Within r2SCAN+rVV10, the reaction Si(SiH3)4(g) + H* → Si(SiH3)3* + SiH4(g) (exchange with a surface group; the two bonds swap partners) at a surface Si atom on H-covered Si(111) (1.15 nm² surface cell) is found to have a zero-point correction to the activation barrier (from the adsorbed state) of -0.03 eV, a zero-point correction to the transition-state energy (relative to the separated reactants) of -0.02 eV, a zero-point correction to the adsorption energy before reaction of 0.01 eV and a zero-point correction to the reaction energy (from the separated reactants to the separated products) of -0.04 eV.